Simulation summary

| formula | space group | case | theory | theoretical electronic band gap [eV] |
|---|---|---|---|---|
| Ca2AlF8 | C2/m | (100) surface, 13.1 Å film | mBEEF | 0.00 |